At the HSE06-D3//r²SCAN+rVV10 level, MeOH adsorbed on a free monolayer of h-BN (coverage 0.74 per nm², intact) (remark: not checked against measurements) shows a binding energy to the surface (negative if bound) of -0.21 eV.
At the RPBE//rev-vdW-DF2 level, an adlayer of atomic F on Mo/N-terminated β-Mo2N(001) (1.08 nm² cell) (remark: not checked against measurements; the surface itself rearranges; may be far too high, as forms that rebuild the surface were set aside) shows an average formation energy per adsorbate at a coverage of 22.2 nm⁻², relative to gas-phase F₂ of -2.08 eV.
According to r²SCAN with half a core hole, an O atom (neighbours In at 2.07 Å (which has 5 O), In at 2.17 Å (6 O), In at 2.24 Å (6 O); 2.66 Å from the defect) at an O vacancy (charge +2; the missing O was bonded to 4 In; nearest metals In at 2.1 Å, In at 2.2 Å, In at 2.3 Å, In at 2.7 Å and In at 3.5 Å) in amorphous In₂O₃ (1 eV broadening, energy scale calibrated to ZnO's measured peak) (remark: such values missed their lab check; a learned potential made the glass; the structure isn't a minimum in HSE06; includes a lasting rearrangement of the glass) has an O K-edge XANES onset energy at σ = 0.25 Mb of 530.44 eV, an O K-edge XAS centroid (528–548 eV) of 538.11 eV, an O K-edge XAS peak position (1st of 4 peaks) of 533.2 eV, a photon energy of O K-edge absorption peak 2 of 4 of 535.2 eV, an O K-edge absorption peak energy (3rd of 4 peaks) of 538.3 eV and an O K-edge XAS peak position (4th of 4 peaks) of 540.8 eV.
At the rev-vdW-DF2 level, AlFI adsorbate on Al-terminated γ-TiAl (110) shows a smallest bond length between Al of the adsorbate and Ti of the surface of 2.59 Å, a d_min(Al_ads-Al_surf) of 2.73 Å, a smallest bond length between F of the adsorbate and Al of the surface of 1.93 Å, a d(Al–F) in the adsorbate of 1.84 Å and a d(Al–I) in the adsorbate of 2.55 Å.
According to ωB97M-V//PBE0-D3(BJ), the gas-phase reaction [GaCl2(NMe2)]2 → 2 GaCl2(NMe2) (remark: not checked against measurements) has a ΔH_diss(298 K) of 238.8 kJ mol⁻¹, a Gibbs free energy change of the reaction at 298 K and 1 bar of 173 kJ mol⁻¹, a Gibbs free energy change of the reaction at 500 K and 1 bar of 129 kJ mol⁻¹ and a Gibbs free energy change of the reaction at 700 K and 1 bar of 86 kJ mol⁻¹.
At the r²SCAN-D4/SMD//B3LYP-D4 with no outer waters level, the aqueous conversion of [Y(HO2)3(H2O)3] (roughly capped square antiprismatic, singlet, ligand bound by 3 O and 3 OH, protonated at coordinated O ×3) to [Y(HO2)3(H2O)3] (dodecahedral, singlet, ligand bound by 3 O and 2 OH, protonated at O and coordinated O ×2) (ligand, in any protonation state: peroxide) (remark: not checked against measurements) shows a standard-state Gibbs free energy change (25 °C) of 15.1 kJ mol⁻¹.
At the r²SCAN+rVV10 level, the etch step (*O)3Si(CH3) + H2O(g) → (*O)2Si(CH3)(OH) + *OH (H2O breaking the Si-O back bond) on (101)-oriented α-cristobalite SiO₂ with 4.9 single surface silanol groups per square nanometer (1.63 nm² cell) shows a Si-O distance at the transition state (a bond that the reaction forms) of 1.90 Å, a O-H distance at the transition state (a bond that the reaction forms) of 1.21 Å, a scissile O–H bond length in the transition structure of 1.20 Å, a scissile Si–O bond length in the transition structure of 2.00 Å and a lower-bound value of the transition structure's imaginary frequency of 748 cm^-1.
At the scalar-relativistic LDA level, a pair of neutral Al and Ar atoms in vacuum (lowest electronic state found, relative to the separate atoms) (remark: not checked against measurements) shows a V(r = 0.4 Å) of 1125.3 eV, a V(r = 0.45 Å) of 820.2 eV, a V(r = 0.5 Å) of 606.0 eV, a V(r = 0.6 Å) of 352.3 eV, a V(r = 0.7 Å) of 221.6 eV and a V(r = 0.8 Å) of 148.8 eV.
At the optB88-vdW//rev-vdW-DF2 level, the reaction NH* → H* + N* on Mo(110) precovered with 7.1 NH per nm² (1.12 nm² cell) (remark: the same calculation in rev-vdW-DF2 missed its lab check on clean surfaces' barriers; the layer has a lower arrangement that the search missed; the layer rearranges into a higher form than its reference, and a lower one may exist; the search may have missed a lower arrangement of the layer) shows a reverse activation energy relative to the separately adsorbed products of 1.50 eV and a ΔETS relative to the clean surface (gas-phase reference for both) of 0.47 eV.
According to ωB97M-V//r²SCAN+rVV10, the reaction Ni* + 2 Cl* + NH3(g) → Ni vacancy + NiCl2(NH3)(g) at a top Ni atom (originally bonded to 5 Cl) on NiCl₂(101̄4) slab (1.44 nm² cell) (remark: not checked against measurements) has a ΔE_overall per atom removed of 2.18 eV.
At the r²SCAN-D4//ωB97X-D3(BJ) level, the gas-phase conversion of Nb(CH₃O)₅ to Nb(CH₃O)₄(SiH₃) via silylation by Si₂H₆ with release of SiH₃OCH₃ (remark: not checked against measurements) shows a heat of reaction ΔH at 298 K of 35.5 kJ mol⁻¹.
At the HSE06 hybrid DFT level, a Mn substitutional on Ga in gallium nitride (net spin 3 μB at charge +1 and 4 μB at charge 0) shows a (+/0) thermodynamic transition level above the valence band edge of 0.87 eV and a (+/0) thermodynamic transition level below the conduction band edge of 2.34 eV.
At the ωB97M-V without VV10//ωB97X-D3(BJ) level, gaseous nPr (name: propyl radical) (remark: not checked against measurements) shows an α_iso (static, electronic) of 6.06 Å³.
According to r²SCAN+rVV10, a free-standing (101) film of 8 cation layers cut from polar orthorhombic (Pca21) ZrO2 (polar axis c, at -3% biaxial strain, bare, faces named by its polarization as cut) (remark: this method missed its lab check; the film left that phase as it relaxed, and what it became depends on the search) has a percent change in the distance between cation planes 7 and 8 with respect to the bulk (counting from the positively polarized surface) of -9.6 %.
According to DD-RSH-CAM, Ti in an interstitial position in GeSi₃ (P4̄m2, tetragonal) (an ordered alloy) has a closest titanium–silicon distance, charge state +2 of 2.51 Å, a closest titanium–silicon distance, charge state +1 of 2.50 Å and a closest titanium–silicon distance, charge state 0 of 2.47 Å.
At the RPBE ΔSCF on r²SCAN+rVV10 geometries level, a surface Ni atom (bonded to 4 Si, and to Cl and Hf of the adsorbate; 0.3 Å above the adsorbate-free surface's top heavy atom) beside intact adsorbed HfCl4 on bare NiSi(010), in the setting Pnma, whose b is the shortest axis (coverage 0.89 per nm²) (remark: its lab check passed, but had no case like this; the thin slab distorts; the surface is metastable, as it has a lower form) shows a Ni 2p3/2 binding energy shift relative to the substrate peak of -0.72 eV.